| Crystal | Symmetry | Case | Functional | Remark | Result |
|---|---|---|---|---|---|
| reaction Ru(dmpd)2* → Ru(CH3C(CH2)CHC(CH2)CH2)(dmpd)* + H* on Ru(10-15) precovered with 5.9 CO per nm² | - | 1.69 nm² cell, dmpd: 2,4-dimethylpentadienyl | harmonic transition-state theory on optB88-vdW//rev-vdW-DF2 | the same calculation in rev-vdW-DF2 missed its lab check on clean surfaces' barriers; any barrier to entering the layer is left out; may be too fast, as any rise to the separated fragments isn't counted | log₁₀ of the reaction probability per gas-surface collision at 300 °C, without blocking by the layer 0.0 |
| interstitial H in the SiO2/Ge(001) interface region | - | 7.2 Å into the Ge from interface 2, bonded to 2 Ge at charge +1, bonded to 1 Ge at charge -1 | TASK | one site in one model; a metastable level in HSE06; the same calculation in HSE06 missed its lab check | +1/0 trap level above the germanium valence band edge 0.35 eV; 0/-1 trap level above the germanium valence band edge 0.34 eV |
| Si-I | - | complex of a substitutional Te impurity and a substitutional Au impurity, charge +1, spin 1, about C3v symmetry, nucleus: Si with 4 Si at 2.32 to 2.36 Å, 3.69 Å from the atom with the most spin, mean of 3 alike | DD-PBE0 on HSE06 geometries | the ground state is unsure | net spin within the atom's Voronoi cell 0.010 electrons |
| clean gold (111) surface | - | ordered monolayer of the carboxylic acid C12H24O3 (R-COOH → RCOO* + ½ H2, R = 11-hydroxyundecyl), 4.58 molecules per nm², 1 per cell | optB88-vdW on rev-vdW-DF2 geometries | not checked against measurements; without the herringbone reconstruction | ΔE_rxn per molecule (vs uncoated surface + gas, negative if favourable) -1.16 eV |
| solid Zr(C15H27N2)(C7H7) (C15H27N2 has SMILES CC(C)(C)c1nc(C(C)(C)C)c(C(C)(C)C)[n-]1, C7H7 has SMILES C1=CC=C[CH-]C=C1) | - | molecular crystal, space group P21/c, 4 formula units per primitive cell | rev-vdW-DF2 | - | average Zr–N bond length 2.455 Å; average Zr–C bond length 2.392 Å; shortest nonbonded H...H distance between molecules 2.18 Å; smallest intermolecular C–H separation 2.79 Å; shortest nonbonded C...C distance between molecules 3.50 Å |
| ferroelectric Pca2_1 Hf0.5Zr0.5O2(001) film sandwiched between Ti-terminated TiN(111) electrodes under short-circuit conditions | - | 8 cation planes thick, ordered alloy, rock-salt TiN strained to fit the film, abrupt single-domain model, polarization counted from cubic fluorite, polarized from bottom to top, with one added O atom between cation planes 3 and 4 from the bottom, one per 79 Å², neutral cell | r2SCAN+rVV10 | not checked against measurements; the film became distorted at an interface | formation energy of the inserted oxygen atom relative to O2 at 0 K, uncorrected -3.12 eV; ΔN_e (Bader, defect to bottom electrode's own atoms) -0.12; number of electrons accepted from the defect by the atoms of the top electrode itself, from Bader charge analysis -0.07; Bader charge of the added O -1.28 e |
| amorphous In-Ga-Zn-O (In:Ga:Zn = 2:3:1) | - | O atom (bonded to 1 Ga and 2 Zn; 2.67 Å from the defect) at an O vacancy holding two H (charge 0; as two H on metals; the missing O was bonded to 2 In and 1 Ga; nearest metals Ga at 1.8 Å, In at 2.1 Å, In at 2.5 Å, Ga at 3.0 Å and Zn at 3.0 Å) | DFT (r2SCAN) | not checked against measurements; a learned potential made the glass; with the core hole its sign may differ | initial-state oxygen 1s core-electron binding energy minus its mean value in the film without defects -0.18 eV; O 1s binding energy shift in the initial-state approximation, relative to the same atom without the defect -0.12 eV |
| reaction 2 Ni(acac)2(g) + 7 Al(CH3)3(g) + 13/2 H2(g) → Ni2Al3(s) + 4 Al(acac)(CH3)2(g) + 13 CH4(g) | - | acac: acetylacetonate | rev-vdW-DF2 | this method missed its lab check, putting depositions too far uphill | electronic energy of reaction -20.79 eV; reaction free energy ΔG(T = 200 °C, p_i = 1 bar for each gas) -19.04 eV; reaction free energy ΔG(T = 300 °C, p_i = 1 bar for each gas) -18.92 eV; reaction free energy ΔG(T = 400 °C, p_i = 1 bar for each gas) -18.76 eV |
| tetragonal SrTiO3 | I4/mcm | Ti-site Mo, charge -1, spin 3/2, about C4h symmetry | r2SCAN on HSE06 geometries | some of the distortion may be the host's own | total spin population on the Mo atoms 1.65 electrons; total spin population on the O atoms 0.34 electrons; total spin population on the Sr atoms 0.04 electrons; total spin population on the Ti atoms 0.96 electrons |
| ordered PbZr0.5Ti0.5O3 | R3m | Ti-site Ni | hybrid DFT (HSE06) | less sure for a partly filled d or f shell; a charge may not be stable; the carriers may be the host's own; the host's gap is unsure; this method missed its lab check | charge-state transition level (2-/4-) referenced to the VBM 3.85 eV; charge-state transition level (2-/4-) under the CBM 0.07 eV |
| product complex of the gas-phase protolysis Ni(CH2CHCH2)Cp + CH3C(O)OH → Ni(CH3C(O)O)Cp + CH3CHCH2 | - | singlet | PW6B95-D3(BJ)//ωB97X-D3(BJ) | not checked against measurements | H(298 K) − ΣH(free reactants, 298 K) -44.8 kJ/mol |
| Ta | Im-3m | Zn solute substituting for Ta at the 71° mixed dislocation with Burgers vector 1/2⟨111⟩, Burgers vector 1/2⟨111⟩, line along ⟨111⟩, glide plane (110), one defect per 8.5 Å of line | DFT (PBEsol) | - | nearest-neighbor distance of Zn in the bulk 2.84 Å; Löwdin partial charge of Zn in bulk material 1.11 e |